| Crystal | Space group | Theory | Result |
|---|---|---|---|
| Ca$_{2}$Zn$_{3}$Al | No. 8 | HSE06 | density of electronic states g(E) within roughly 0.2 eV on either side of the Fermi level 0.378 states/eV per atom |
| Co$_{2}$AgAl | No. 156 | WC | density of electronic states g(E) within roughly 0.2 eV on either side of the Fermi level 0.810 states/eV per atom; mean Fermi speed 2.927 10⁵ m/s; spin polarization near E$_{F}$ -48.96 %; largest on-site spin moment 1.839 μB |